## V_Ga near the interface of SiO2 on the polar faces of GaN, 0.6 Å into the GaN from interface 1, the Ga face, (0001), of GaN against SiO2, at a site bonded to 3 N + 1 O
DFT-r2SCAN results
remark: one site in one model; includes a wider rearrangement of the stack; not converged with the cell's size; the same calculation in HSE06 missed its lab check
thermodynamic charge-state transition energy (+3/+1) from the valence band top of GaN: 0.45 eV

## an O vacancy near the interface of HfO2 on GaN(0001), 0.8 Å into the amorphous HfO2 from interface 1, the Ga face, (0001), of GaN against HfO2, at a site bonded to 1 Ga + 2 Hf
HISS results
remark: one site in one model; one charge is only metastable; the glass itself may hold the carrier; the same calculation in HSE06 missed its lab check
thermodynamic charge-state transition energy (-1/-2) from the valence band top of GaN: 4.80 eV

## F on N's site with added H near the interface of Si3N4 on the polar faces of GaN, 3.2 Å into the GaN from interface 1, the Ga face, (0001), of GaN against Si3N4
DFT-HSE06 results
remark: one site in one model; a metastable level; its depth differs with its charge; this method missed its lab check
thermodynamic charge-state transition energy (+3/+2) from the valence band top of GaN: 2.34 eV
thermodynamic charge-state transition energy (+2/+1) from the valence band top of GaN: 0.29 eV

## oxygen vacancy near the Al2SiO5/GaN(0001) interface, 3.0 Å into the amorphous Al2SiO5 from interface 1, the Ga face, (0001), of GaN against Al2SiO5, at a site bonded to 1 Al + 1 Si
TASK results
remark: one site in one model; a metastable level in HSE06; includes a wider rearrangement of the stack; not converged with the cell's size; a lower structure may be missing; the same calculation in HSE06 missed its lab check
thermodynamic charge-state transition energy (+2/+1) from the valence band top of GaN: 2.50 eV

## N-on-O substitution close to the Al2O3/GaN(0001) heterointerface, 4.6 Å into the amorphous Al2O3 from interface 2, the N face, (000-1), of GaN against Al2O3, at a site bonded to 3 Al
DFT-HSE06 results
remark: one site in one model; this method missed its lab check
thermodynamic charge-state transition energy (+1/0) from the valence band top of GaN: 0.96 eV
thermodynamic transition level (+1/0), energy below the conduction band edge of GaN: 2.25 eV
defect level (+1/0) above EV of a-Al2O3: 1.93 eV
depth of the (+1/0) defect level below the conduction band edge of amorphous Al2O3: 3.51 eV
thermodynamic charge-state transition energy (0/-1) from the valence band top of GaN: 1.71 eV
thermodynamic transition level (0/-1), energy below the conduction band edge of GaN: 1.50 eV